Computed values

Formula, Symmetry, System, Functional, Remark, Result, experiment
RbKSn2O3, R-3m, -, PBEsol, -, "elastic stiffness coefficient c33 52.83 GPa; elastic stiffness coefficient c44 10.06 GPa; Γ-point frequency of the computational cell's topmost phonon branch 678.5 cm⁻¹; Poisson's ratio (Hill) 0.234; polycrystalline longitudinal elastic wave velocity v_l 3.602 km s⁻¹; speed of sound (shear waves, polycrystal) 2.124 km s⁻¹", -
zinc-blende GaAs, F-43m, -, PBE, doubtful: the gap is so narrow that the bands may be crossed or inverted, theoretical energy band gap 0.1 eV, band gap 1.42 eV (300 K)
B2O3, R-3c, "sheet, 3 layers", rev-vdW-DF2, -, E_vac − E_VBM 7.3 eV, -
Al2AsP, P-4m2, "neutral point defect Al_As, pure-element reservoirs, 32-atom supercell", rSCAN, doubtful: it includes the strain energy of another functional's geometry, defect formation enthalpy ΔH_f 4.2 eV, -
GeSi5N8, F-43m, "neutral point defect Vac_Si (6-fold site), 28-atom supercell", PBEsol, -, average nearest-neighbor outward relaxation at the defect site 0.161 Å; maximum atomic displacement in the host lattice 0.216 Å, -
InGaN2, P3m1, under -1% of biaxial strain in the (0001) plane (on the ordered crystal's own axes), PBE, -, theoretical electronic gap between occupied and empty levels 0.203 eV, -
VPtNi, Imm2, "(010) surface, 5.5 Å film", RPBE, -, electronic DOS in a window of about ±0.2 eV centered on the Fermi energy 1.682 states/eV per atom, -
CaBe2Ge2, P4/nmm, "(100) face, thickness t = 12.1 Å", PBEsol+D3(BJ), doubtful: it includes the strain energy of another functional's geometry, γ_surf 1.4 J/m², -